r2SCAN+rVV10 predicts that α-AuSe (C2/m starting geometry (form 2)) (remark: doubtful: it includes the strain energy of another functional's geometry) has an energy relative to the C2/m (form 1) phase of -4.08 meV per atom.